bare monoclinic HfO2(-111), C atom (in C4H10Ga; bonded to 3 H and C; 2.3 Å above the adsorbate-free surface's top heavy atom) of the adsorbed product of the step GaEt3 → GaEt2* + Et*, coverage 0.76 per nm² / PBEsol ΔSCF on r²SCAN+rVV10 geometries (remark: not checked against measurements; the product may have lower forms) / C 1s chemical shift ΔE_b against C with 3 H and one C as neighbours in triethylgallium vapour -0.36 eV
hydroxylated α-cristobalite SiO2(101) (single silanols, 4.9 OH/nm²), C atom (in C7H10HfN; bonded to H, 2 C and Hf; one of 5 alike) of the adsorbed product of the step O-Hf(C5H5)(NMe2)2* → O-Hf(C5H5)(NMeCH2)* + HNMe2 (earlier: HfCp(NMe2)3 binds at O-H and loses NMe2 as HNMe2), coverage 0.61 per nm² / HSE06 ΔSCF on r²SCAN+rVV10 geometries (remark: not checked against measurements; the product may have lower forms) / C 1s CLS (zero at C attached to H, 2 C and Hf in gas-phase Hf(C5H5)(NMe2)3) -0.06 eV